DFT results

According to PET-OMAD-S (machine-learned potential), Sn2GeC (C2/m) has a B0 of 75 GPa.

At the PET-OMat-S (machine-learned potential) level, NbMo2 (Fd-3m) shows a B0 of 209 GPa.

According to SevenNet-0 (machine-learned potential), ZnCu (Fd-3m) has a B0 of 106 GPa. As measured, ZnCu (Pm-3m) has a bulk modulus of 116 GPa.

At the PBEsol level, Ti6CoCu (I4/mmm) shows a B0 of 139 GPa.